DFT results

At the DFT-r2SCAN level, monoclinic Pb3S2Se (010) [P21/m, monoclinic] (film 6.0 angstroms in thickness) shows an ionization potential of 4.60 eV.
At the DFT-PBEsol level, the (0001) surface of Rh2Ni3 [R-3m] (10.3 Å film) shows a near-Fermi-level density of states (DOS, window half-width ≈ 0.2 eV) of 1.699 states/eV per atom, a spin polarization near the Fermi level of -39.27 % and a largest local magnetic moment (spin contribution) of 0.871 μB.
At the r2SCAN+SOC level, zinc replacing aluminum in tetragonal MgLa2Al [P4/mmm, tetragonal] (1 out of 8) shows an energy of substitution of 0.09 eV.
According to MS-PBEl, orthorhombic HfAu5 (010) [Cmmm, orthorhombic] (film 12.0 angstroms in thickness) (remark: doubtful: it includes the strain energy of another functional's geometry) has a γ_surf of 0.96 J m⁻².
At the DFT-HSE06 level, tetragonal Ti4FePd3 (110) [P4/mmm, tetragonal] (film 6.0 angstroms in thickness) shows a work function φ of 4.09 eV.
At the optB88-vdW level, Pb substituting for Mn in MnCo2Al [Fm-3m] (1 in 8) (remark: doubtful: it includes the strain energy of another functional's geometry) shows an energy of substitution of 2.66 eV.
At the GAM level, tetragonal V4CrMn3 (110) [P4/mmm, tetragonal] (film 10.1 angstroms in thickness) shows a near-Fermi-level density of states (DOS, window half-width ≈ 0.2 eV) of 1.034 states/eV per atom.
According to HSE12, monoclinic LaBiO4 (001) [C2/c, monoclinic] (film 8.3 angstroms in thickness) has a theoretical band gap E_g of 2.79 eV.
At the DFT-r2SCAN level, the (010) surface of IrPdSi2 [Pmc21] (6.1 Å film) shows a mean nearest-neighbour (NN) spacing of 2.390 Å, a slab thickness between the outermost nuclei of 4.937 Å and a shortest nearest-neighbor distance of 2.368 Å.
At the MACE-MPA-0 (machine-learned potential) level, rhombohedral Mg2SeTe [R-3m, rhombohedral] shows a C44 of 30.82 GPa, a Voigt-Reuss-Hill Poisson ratio ν_VRH of 0.254, a polycrystalline longitudinal sound velocity of 4.566 km/s, a polycrystalline shear wave velocity of 2.623 km/s and a Debye temperature derived from elastic moduli of 302.5 K.
At the SevenNet-0 (machine-learned potential) level, the (010) surface of Rb2PdO2 [Cmc21] (5.6 Å film) shows a γ_surf of 0.21 J m⁻².
At the r2SCAN+D3(BJ) level, monoclinic MgCdSn4O6 [Cm, monoclinic] shows a theoretical largest gap near E_F of 1.589 eV and a theoretical E_LUMO − E_HOMO of 1.589 eV.
At the DFT (LDA) level, indium replacing silver in tetragonal AuAg2Sn [P4/mmm, tetragonal] (1 out of 16) shows a near-Fermi-level density of states (DOS, window half-width ≈ 0.4 eV) of 0.311 states/eV per atom.
According to DFT-r2SCAN, monoclinic PtCo3Ni [Cm, monoclinic] has a mean atomic volume of 11.9 Å^3/atom.
According to HISS, monoclinic VAu (100) [P21/m, monoclinic] (film 8.2 angstroms in thickness) has a near-Fermi-level density of states (DOS, window half-width ≈ 0.2 eV) of 0.431 states/eV per atom.
At the MACE-MPA-0 (machine-learned potential) level, niobium replacing tantalum (next to 3 Mo and 11 Ta) in rhombohedral Ta6Mo [R-3m, rhombohedral] (1 out of 24) shows an energy of substitution of 0.07 eV.
At the DFT-PBEsol level, tetragonal CsAgCl2 (100) (film 12.4 angstroms in thickness) shows an electron affinity χ of 2.91 eV.
At the rev-vdW-DF2 level, tetragonal Ti2NbSn [P4/mmm, tetragonal] shows a near-Fermi-level density of states (DOS, window half-width ≈ 0.4 eV) of 0.895 states/eV per atom.
At the DFT-PBEsol level, FePt3Cu4 [P-1] shows a mean atomic volume of 13.0 Å^3/atom.
At the HSEsol+SOC level, the (11-20) surface of TaNb2C2 [R-3m] (4.7 Å film) shows a theoretical band gap E_g of 0.00 eV.
At the DFT-PBEsol level, arsenic replacing carbon in hexagonal Y2CSe [P63/mmc, hexagonal] (1 out of 8) shows an energy of substitution of -1.76 eV.
According to DFT-PBEsol, antimony replacing hafnium in tetragonal SrHfO3 [I4/mcm, tetragonal] (1 out of 6) (remark: doubtful) has a total spin magnetic moment of the cell of 0.249 μB and a largest local magnetic moment (spin contribution) of 0.053 μB.
According to DFT-r2SCAN, a (311) film of YbAl3 (about 8 Å thick, with Ga for the outermost Al) has a work function φ of 3.41 eV.
According to DFT-r2SCAN, cubic Sc6In2O (111) [Fm-3m, cubic] (film 20.5 angstroms in thickness) has a work function φ of 3.90 eV.